First-principles data

PBE run on ordered Ge1.5Si1.5N4 (space group R3, no. 146), -0.5% uniaxial strain along [0001] finished: volume per atom = 10.6 Å³ per atom
PBE run on ScB5N6 (space group P3m1, no. 156) finished: volume per atom = 7.1 Å³ per atom
PBE run on Cu2AsF (space group P-4m2, no. 115) (remark: without LO-TO splitting) finished: highest optical phonon frequency at Γ = 267 1/cm
PBEsol run on Li-Mg compound Li2Mg (space group Fd-3m, no. 227) finished: density of states within about 0.2 eV of the Fermi energy = 0.532 states/eV per atom
LAK run on TaNbVN3 (tantalum niobium vanadium nitride) (space group P-6m2, no. 187), P-6m2 order with 0% unlike pairs finished: density of states within about 0.4 eV of the Fermi energy = 0.113 states/eV per atom
LDA run on TiSiN2O (space group P21, no. 4) finished: volume per atom = 13.8 Å³ per atom
r2SCAN run on NaLuTi2O6 (sodium lutetium titanium oxide) (space group Amm2, no. 38) finished: harmonic mean of the directional hole effective masses = 1.491 m0
GLLB-SC run on rhombohedral CdTiO3 (remark: doubtful) finished: harmonic mean of the directional hole effective masses = 1.603 m0
PBE+D3(BJ) run on ordered In0.25Ga0.75Te (space group P3m1, no. 156), on the lattice of InGa3Se4 finished: average nearest-neighbor distance ⟨dNN⟩ = 2.534 angstrom, mean bond length between the Te site and its 3 nearest neighbours = 2.628 angstrom
PBE+D3(BJ) run on SnSSe (space group P63mc), -0.75% biaxial strain in the (0001) plane finished: cell parameter a = 3.722 angstrom, unit-cell parameter c = 11.99 angstrom, ρ = 5.305 g/cm³, average nearest-neighbor distance ⟨dNN⟩ = 2.635 angstrom, smallest first-neighbour distance of sulfur = 2.607 angstrom, longest S bond length in the first coordination shell = 2.607 angstrom
revPBE run on BiNb2SbS4 (space group P-3m1, no. 164), on the lattice of BiNb2AsS4 (remark: doubtful) finished: density of states within about 0.2 eV of the Fermi energy = 0.211 states/eV per atom
PBEsol run on MoSi2-type Au2Al, -2% uniaxial strain along [001] finished: lowest zone-centre optic mode frequency (negative when imaginary) = 97.06 1/cm
PW91 run on fluorite-type TiH2 (remark: doubtful: the average over energy may be far from the value at the Fermi level itself, and can even change the other way) finished: density of states within about 0.2 eV of the Fermi energy = 0.583 states/eV per atom
rSCAN run on CuP2VSe6 (space group C2, no. 5) finished: net spin moment = 0.20 Bohr magnetons per atom
r2SCAN run on SnSi5 (tin silicide) (space group P3m1, no. 156), +1.2% shear strain between [0001] and [11-20] finished: lowest zone-centre optic mode frequency (negative when imaginary) = 72.00 1/cm
PBE run on Ca2Cr2Rh3C4 (calcium chromium rhodium carbide) (space group Fmmm, no. 69) finished: cell parameter a = 5.292 angstrom, unit-cell edge length b = 9.868 angstrom, unit-cell parameter c = 10.59 angstrom